Computed values

Crystal & Symmetry & Case & Functional & Remark & Result \\
\hline
gas-phase dissociation HfCp2⁻ → HfCp + Cp⁻ & - & - & ωB97M-V//ωB97X-D3(BJ) & not checked against measurements; more diffuse functions might bind the anion more & dissociation energy at 0 K 2.82 eV \\
amorphous oxide with a metal composition of In:Ga:Zn = 1:4:1 & - & Ga atom (bonded to 6 O at 1.90 to 2.16 Å), defect-free, melt-quenched sample 2 & r²SCAN & such values missed their lab check; a learned potential made the glass & quadrupole coupling C_Q of ⁷¹Ga -21.4 MHz; field-gradient asymmetry η 0.68 \\
a-In-Zn-O (cation ratio In:Zn = 1:1) & - & O atom (bonded to 4 In; 3.71 Å from the defect) at an O vacancy holding one H (charge +1; as H on metal; the missing O was bonded to 3 In and 1 Zn; nearest metals Zn at 2.0 Å, In at 2.2 Å, In at 2.2 Å, In at 2.7 Å and Zn at 3.3 Å) & HSE06 on r²SCAN geometries & such values missed their lab check; a learned potential made the glass & quadrupole coupling C_Q of ¹⁷O 6.53 MHz \\
NbN & P-6m2 & H trapped at a vacancy of Nb, H next to 2 Nb and 4 N, including the vacancy's formation, H taken from H2 gas, removed Nb referred to the pure element & r²SCAN+rVV10 on rescaled r²SCAN geometries & not checked against measurements & solution energy (without zero-point energy) 3.82 eV; solution energy (with zero-point energy from r2SCAN) 3.93 eV \\
HfO2:Si (Pca2₁, Si on 6.25% of cation sites) & - & +2% biaxial strain relative to the polar phase's (111) plane, lowest-energy orientation for this phase, one Hf30Si2O64 SQS cell & HSE06 on r²SCAN+rVV10 geometries & not checked against measurements; the polar phase is strongly distorted; the best-oriented polar phase is strongly distorted & energy relative to the polar Pca21 film 0.0 meV per formula unit \\
anatase TiO2 & I41/amd & F on O's site, charge +1, atom: Ti with 5 O at 1.87 to 1.94 Å and 1 F at 2.20 Å, 2.2 Å from the defect & PBEsol ΔSCF on r²SCAN geometries & such values missed their lab check, which had only other elements & core-level Ti 2p binding-energy shift (relative to the perfect crystal) 0.17 eV \\
Ru (0001), bare & - & tricarbonyl(trimethylenemethane)ruthenium adsorbed on a full inhibitor layer of (dimethylamino)trimethylsilane (bound by SiMe3(NMe2) → SiC5H14N* + ½ H2; 1.9 per nm²), less one molecule per cell,, 1.57 nm² surface unit cell, gas-phase pressure of 10 Pa & transition-state theory on r²SCAN+rVV10 & not checked against measurements; with estimated vibrations & log10 of the equilibrium fractional coverage by the intact molecule, ignoring reactions (250 °C) 0.0 \\
H2 adsorbed on Si-terminated ZrSi2(021) (axes c < a < b) & - & - & r²SCAN+rVV10//rev-vdW-DF2 & the same calculation in rev-vdW-DF2 missed its lab check on binding energies & harmonic free energy of adsorption at 10 Pa (200 °C) 0.84 eV; harmonic free energy of adsorption at 10 Pa (300 °C) 1.03 eV; harmonic free energy of adsorption at 10 Pa (400 °C) 1.23 eV \\
HCN* → CN* + H* on Al/Rh-terminated RhAl(110) & - & - & RPBE//rev-vdW-DF2 & - & activation barrier from the adsorbed reactant 0.63 eV; energy of the transition state relative to the gas-phase reactant 0.08 eV \\
gas-phase dissociative electron attachment e⁻ + InMe(NMe3) → In(NMe3)⁻ + CH3 & - & - & ωB97M-V//ωB97X-D3(BJ) & not checked against measurements & thermochemical threshold energy at 0 K 2.37 eV \\
gaseous Si(O)Me & - & name: methyloxosilicon & B2GP-PLYP-D3(BJ)//ωB97X-D3(BJ) & not checked against measurements & vertical ionization energy 8.86 eV; adiabatic ionization energy 8.10 eV; vertical electron affinity 1.51 eV; adiabatic electron affinity 1.80 eV; anion vertical detachment energy 1.96 eV \\
diamond cubic Si & Fd-3m, cubic & oxygen in an interstitial position, charge state 0, C2 symmetry & HSE06 at r²SCAN's lattice & - & mean distance from O to 2 Si neighbours (for the defect's O, 64-site cell, one k-point) 1.612 Å \\
MgLu2Ge2 & P4/mbm, tetragonal & r2SCAN-optimized geometry & LAK + Boltzmann transport with a constant mean free path & not checked against measurements & transverse orbital magnetoresistance Δρ/ρ (averaged over three axes, with field times mean free path at 100 T nm) 2.2 %; transverse orbital magnetoresistance Δρ/ρ (averaged over three axes, with field times mean free path at 1000 T nm) 62 %; longitudinal orbital magnetoresistance Δρ/ρ (averaged over three axes, with field times mean free path at 100 T nm) 1.1 %; longitudinal orbital magnetoresistance Δρ/ρ (averaged over three axes, with field times mean free path at 1000 T nm) 19 % \\
H-decorated O vacancy near the interface of amorphous SiO2 on amorphous InGaZnO4 & - & at a depth of 0.3 Å in amorphous SiO2 from interface 1 & r²SCAN & one site in one model; not checked against measurements & binding energy (positive if bound) relative to a free H atom (charge +1 before and after) 3.86 eV \\
hydrogenated amorphous carbon (a-C:H) with 36% H (modelled as C96H54) & - & one CO molecule, at one cell's lowest site, centred 2.3 Å from the nearest atom of the undisturbed glass, closest contact O to H 2.38 Å & r²SCAN+rVV10 & not checked against measurements; the glass is a bond-switching model; for the intact gas, which may also react with the glass & solution energy (from the free gas, negative if bound) -0.22 eV; zero-point correction to the solution energy 0.04 eV \\
hydroxylated α-Al2O3(0001), with 15.3 bridging OH per nm² & - & reaction O-H* + Hf(NEtMe)4 → O-Hf(NEtMe)3* + HNEtMe (first ligand exchange), 1.37 nm² cell & r²SCAN+rVV10 & not checked against measurements; includes a rearrangement after desorption; other bonds change too & desorption energy of the gaseous product -0.96 eV \\